DFT results

Compound & Case & Functional & Remark & Result \\
\hline
Al$_{0.25}$Ga$_{0.75}$N with Si$_{3}$N$_{4}$ films on its polar faces & interstitial H (charge -1; 0.9 Å into the amorphous Si3N4 from the interface at the metal face (0001) of Al0.25Ga0.75N; nearest its centre are H at 0.0 Å, Si at 1.5 Å and H at 2.1 Å) in a stack & PBEsol on HSE06 geometries & atoms' shifts narrowly missed their lab check; one small model of the interface; a bond of the stack has broken & initial-state N 1s BE shift due to the defect for the atom with the 3rd highest of 3 distinct values 2.7 Å from its center -1.44 eV; defect-induced N 1s core-level binding energy shift (initial-state approximation, single atom at 2.7 Å from the defect centre, 2nd highest in value of 3 groups there) -0.46 eV; initial-state N 1s BE shift due to the defect for the atom with the highest of 3 distinct values 2.7 Å from its center -0.25 eV; change in initial-state N 1s binding energy caused by the defect at one atom 2.8 Å from its centre -0.37 eV; change in initial-state N 1s binding energy caused by the defect at one atom 3.0 Å from its centre -0.34 eV; change in initial-state Si 2p binding energy caused by the defect at one atom 3.1 Å from its centre -0.11 eV \\
SiO$_{2}$ with an underlying Si$_{3}$N$_{4}$ layer & N vacancy (charge -3; 4.6 Å into the amorphous Si3N4 from the interface; nearest its centre are Si at 1.4 Å, Si at 1.5 Å and N at 2.4 Å) in a stack & PBEsol on HSE06 geometries & atoms' shifts narrowly missed their lab check; one small model of the interface; atoms move off their sites & initial-state N 1s BE shift due to the defect for the atom with the lower of 2 distinct values 2.7 Å from its center -1.94 eV; initial-state N 1s BE shift due to the defect for the atom with the higher of 2 distinct values 2.7 Å from its center -1.79 eV; change in initial-state N 1s binding energy caused by the defect at one atom 2.8 Å from its centre -1.76 eV; change in initial-state N 1s binding energy caused by the defect at one atom 3.0 Å from its centre -1.37 eV; initial-state Si 2p BE shift due to the defect for the atom with the lower of 2 distinct values 3.1 Å from its center -2.82 eV; initial-state Si 2p BE shift due to the defect for the atom with the higher of 2 distinct values 3.1 Å from its center -1.69 eV \\
HfO$_{2}$ (monoclinic, (010) orientation) between TiN(001) electrode layers & interstitial F (2.0 Å into the monoclinic HfO2(010) from the electrode's outer plane; nearest its centre are F at 0.0 Å, Hf at 2.1 Å and Ti at 2.2 Å) in a stack & PBEsol on r²SCAN geometries & atoms' shifts narrowly missed their lab check; one small model of the interface; the stack has a lower, rebuilt form; includes a wider rearrangement of the stack; atoms move off their sites & change in initial-state N 1s binding energy caused by the defect at one atom 2.9 Å from its centre -0.05 eV; change in initial-state O 1s binding energy caused by the defect at one atom 3.0 Å from its centre -0.69 eV; initial-state N 1s BE shift due to the defect for the atom with the lower of 2 distinct values 3.0 Å from its center -0.34 eV; initial-state N 1s BE shift due to the defect for the atom with the higher of 2 distinct values 3.0 Å from its center 0.02 eV; change in initial-state O 1s binding energy caused by the defect at one atom 3.1 Å from its centre 0.15 eV; change in initial-state O 1s binding energy caused by the defect at one atom 3.3 Å from its centre -0.15 eV \\